Crystal	Symmetry	System	Theory	Remark	Result
zinc-blende SiGe	F-43m	Y on Si's site, an ordered alloy, net spin 1 μB at charge 0 and 0 μB at charge -1	HSE06 hybrid DFT	such values missed their lab check	E_rel (q = 0, from the q = -1 geometry) 0.17 eV; Huang–Rhys factor S for relaxation in charge state 0 from the geometry of charge state -1 21; 1D effective phonon energy ħΩ, charge 0, 0/-1 CCD 8 meV; E_rel (q = -1, from the q = 0 geometry) 0.17 eV; Huang–Rhys factor S for relaxation in charge state -1 from the geometry of charge state 0 15; 1D effective phonon energy ħΩ, charge -1, 0/-1 CCD 11 meV
diamond cubic Si	Fd-3m	interstitial Ge, net spin 1 μB at charge +1 and 0 μB at charge 0, in a metastable form at charge 0	r2SCAN meta-GGA	one charge is never the lowest (negative U); such values missed their lab check	E_rel (q = +1, from the q = 0 geometry) 0.42 eV
monoclinic hafnia	-	oxygen-site selenium, O site with Hf coordination number 3 and average bond distance 2.08 Å, supercell moment 1 μB for charge +3, 0 μB for charge +2	HSE06 hybrid DFT	it has rearranged away from the named sites; one charge is never the lowest (negative U); such values missed their lab check	E_rel (q = +3, from the q = +2 geometry) 1.08 eV; Huang–Rhys factor S for relaxation in charge state +3 from the geometry of charge state +2 32; 1D effective phonon energy ħΩ, charge +3, +3/+2 CCD 28 meV; E_rel (q = +2, from the q = +3 geometry) 1.09 eV; Huang–Rhys factor S for relaxation in charge state +2 from the geometry of charge state +3 38; 1D effective phonon energy ħΩ, charge +2, +3/+2 CCD 23 meV
InGaZnO4	P2/m	vacancy of Zn, with its cations ordered, net spin 1 μB at charge -1 and 0 μB at charge -2	DD-r2SCAN	one charge is never the lowest (negative U); such values missed their lab check	E_rel (q = -1, from the q = -2 geometry) 1.05 eV; Huang–Rhys factor S for relaxation in charge state -1 from the geometry of charge state -2 30; 1D effective phonon energy ħΩ, charge -1, -1/-2 CCD 30 meV; E_rel (q = -2, from the q = -1 geometry) 1.23 eV; Huang–Rhys factor S for relaxation in charge state -2 from the geometry of charge state -1 32; 1D effective phonon energy ħΩ, charge -2, -1/-2 CCD 34 meV
4H-SiC	P63mc	vacancy of Si next to a vacancy of Si, on the quasi-cubic site of Si and the quasi-cubic site of Si, net spin 2 μB at charge 0 and 3 μB at charge -1	r2SCAN meta-GGA	the same atoms are lower as another defect; the spin is unsure; may be a broken-symmetry spin state; such values missed their lab check	E_rel (q = 0, from the q = -1 geometry) 0.34 eV; Huang–Rhys factor S for relaxation in charge state 0 from the geometry of charge state -1 5.0; 1D effective phonon energy ħΩ, charge 0, 0/-1 CCD 59 meV; E_rel (q = -1, from the q = 0 geometry) 0.30 eV; Huang–Rhys factor S for relaxation in charge state -1 from the geometry of charge state 0 4.5; 1D effective phonon energy ħΩ, charge -1, 0/-1 CCD 56 meV
cubic diamond (carbon)	-	germanium-vacancy complex (Ge_C–V_C), N↑ − N↓ equivalent to 2 μB at q = 0 and 1 μB at q = -1	HSE06 hybrid DFT	such values missed their lab check	E_rel (q = 0, from the q = -1 geometry) 0.06 eV; Huang–Rhys factor S for relaxation in charge state 0 from the geometry of charge state -1 0.58; 1D effective phonon energy ħΩ, charge 0, 0/-1 CCD 103 meV; E_rel (q = -1, from the q = 0 geometry) 0.06 eV; Huang–Rhys factor S for relaxation in charge state -1 from the geometry of charge state 0 0.58; 1D effective phonon energy ħΩ, charge -1, 0/-1 CCD 104 meV
α-quartz SiO2	P3221	Re on Si's site, net spin 4 μB at charge -1 and 3 μB at charge -2, in a metastable form at charge -1	DD-r2SCAN	a lower electronic state was found; such values missed their lab check	E_rel (q = -1, from the q = -2 geometry) 3.65 eV; E_rel (q = -2, from the q = -1 geometry) 2.53 eV
monoclinic gallium(III) oxide	-	vacancy–hydrogen complex (V_O–Hᵢ), O site, CN = 3 (Ga), d_avg = 1.91 Å, M = 0 μB (q = +3), 1 μB (q = +2), metastable at q = +3	DD-r2SCAN	it has rearranged away from the named sites; one charge is never the lowest (negative U); the pair isn't bound at some charges; from an extrapolated curve; such values missed their lab check	E_rel (q = +2, from the q = +3 geometry) 1.95 eV
alpha-gallium nitride	-	scandium–hydrogen complex (Sc_Ga–Hᵢ), N↑ − N↓ equivalent to 1 μB at q = 0 and 0 μB at q = -1	HSE06 hybrid DFT	one charge is never the lowest (negative U); the pair isn't bound at some charges; such values missed their lab check	E_rel (q = 0, from the q = -1 geometry) 0.80 eV; Huang–Rhys factor S for relaxation in charge state 0 from the geometry of charge state -1 18; 1D effective phonon energy ħΩ, charge 0, 0/-1 CCD 40 meV; E_rel (q = -1, from the q = 0 geometry) 1.08 eV; Huang–Rhys factor S for relaxation in charge state -1 from the geometry of charge state 0 21; 1D effective phonon energy ħΩ, charge -1, 0/-1 CCD 47 meV
monoclinic ZrO2	P21/c	interstitial H, net spin 0 μB at charge +1 and 1 μB at charge 0	DD-r2SCAN	one charge is never the lowest (negative U); such values missed their lab check	E_rel (q = +1, from the q = 0 geometry) 0.94 eV; Huang–Rhys factor S for relaxation in charge state +1 from the geometry of charge state 0 19; 1D effective phonon energy ħΩ, charge +1, +1/0 CCD 43 meV; 1D effective phonon energy ħΩ, charge 0, +1/0 CCD 39 meV
alpha-Al2O3	R-3c	interstitial Co, net spin 3 μB at charge +2 and 2 μB at charge +1	HSE06 hybrid DFT	such values missed their lab check	E_rel (q = +2, from the q = +1 geometry) 1.25 eV; Huang–Rhys factor S for relaxation in charge state +2 from the geometry of charge state +1 15; 1D effective phonon energy ħΩ, charge +2, +2/+1 CCD 78 meV; E_rel (q = +1, from the q = +2 geometry) 1.24 eV; Huang–Rhys factor S for relaxation in charge state +1 from the geometry of charge state +2 15; 1D effective phonon energy ħΩ, charge +1, +2/+1 CCD 77 meV
beta-silicon nitride	-	nitrogen-site oxygen, N site with Si coordination number 3 and average bond distance 1.73 Å, supercell moment 0 μB for charge +1, 1 μB for charge 0	HISS	one charge is never the lowest (negative U); from an extrapolated curve; such values missed their lab check	E_rel (q = 0, from the q = +1 geometry) 3.10 eV
c-indium(III) oxide	-	indium-site iron, In site with O coordination number 6 and average bond distance 2.19 Å, supercell moment 4 μB for charge +1, 5 μB for charge 0	DD-r2SCAN	such values missed their lab check	E_rel (q = +1, from the q = 0 geometry) 0.76 eV; Huang–Rhys factor S for relaxation in charge state +1 from the geometry of charge state 0 19; 1D effective phonon energy ħΩ, charge +1, +1/0 CCD 34 meV; E_rel (q = 0, from the q = +1 geometry) 1.03 eV; Huang–Rhys factor S for relaxation in charge state 0 from the geometry of charge state +1 25; 1D effective phonon energy ħΩ, charge 0, +1/0 CCD 37 meV
disilicon dinitride oxide	Cmc2₁	silicon vacancy, spin magnetic moments of 1 and 0 μB in charge states -1 and -2, respectively, metastable in charge state -2	r2SCAN meta-GGA	one charge is never the lowest (negative U); such values missed their lab check	E_rel (q = -1, from the q = -2 geometry) 0.73 eV; Huang–Rhys factor S for relaxation in charge state -1 from the geometry of charge state -2 11; 1D effective phonon energy ħΩ, charge -1, -1/-2 CCD 52 meV; E_rel (q = -2, from the q = -1 geometry) 1.10 eV; Huang–Rhys factor S for relaxation in charge state -2 from the geometry of charge state -1 17; 1D effective phonon energy ħΩ, charge -2, -1/-2 CCD 58 meV
diamond-cubic Ge	Fd-3m	Au on Ge's site, net spin 0 μB at charge -1 and 1 μB at charge -2	r2SCAN meta-GGA	the spin is unsure; one charge would lose its carrier to a band; such values missed their lab check	E_rel (q = -1, from the q = -2 geometry) 0.05 eV; Huang–Rhys factor S for relaxation in charge state -1 from the geometry of charge state -2 5.2; 1D effective phonon energy ħΩ, charge -1, -1/-2 CCD 11 meV; E_rel (q = -2, from the q = -1 geometry) 0.06 eV; Huang–Rhys factor S for relaxation in charge state -2 from the geometry of charge state -1 6.3; 1D effective phonon energy ħΩ, charge -2, -1/-2 CCD 10 meV
zinc-blende InP	F-43m	Ga on P's site, net spin 1 μB at charge -1 and 0 μB at charge -2	HISS	such values missed their lab check	E_rel (q = -1, from the q = -2 geometry) 0.28 eV; Huang–Rhys factor S for relaxation in charge state -1 from the geometry of charge state -2 17; 1D effective phonon energy ħΩ, charge -1, -1/-2 CCD 15 meV; E_rel (q = -2, from the q = -1 geometry) 0.32 eV; Huang–Rhys factor S for relaxation in charge state -2 from the geometry of charge state -1 17; 1D effective phonon energy ħΩ, charge -2, -1/-2 CCD 18 meV
wurtzite aluminum nitride	P6₃mc	nitrogen-site silicon, N↑ − N↓ equivalent to 1 μB at q = 0 and 0 μB at q = -1	DD-r2SCAN	such values missed their lab check	E_rel (q = 0, from the q = -1 geometry) 0.72 eV; Huang–Rhys factor S for relaxation in charge state 0 from the geometry of charge state -1 12; 1D effective phonon energy ħΩ, charge 0, 0/-1 CCD 48 meV; E_rel (q = -1, from the q = 0 geometry) 0.73 eV; Huang–Rhys factor S for relaxation in charge state -1 from the geometry of charge state 0 13; 1D effective phonon energy ħΩ, charge -1, 0/-1 CCD 49 meV
zinc-blende gallium phosphide	F4̄3m	gallium-site gold, N↑ − N↓ equivalent to 3 μB at q = +1 and 2 μB at q = 0	HISS	the spin is unsure; such values missed their lab check	E_rel (q = +1, from the q = 0 geometry) 0.18 eV; Huang–Rhys factor S for relaxation in charge state +1 from the geometry of charge state 0 11; 1D effective phonon energy ħΩ, charge +1, +1/0 CCD 14 meV; E_rel (q = 0, from the q = +1 geometry) 0.18 eV; Huang–Rhys factor S for relaxation in charge state 0 from the geometry of charge state +1 11; 1D effective phonon energy ħΩ, charge 0, +1/0 CCD 15 meV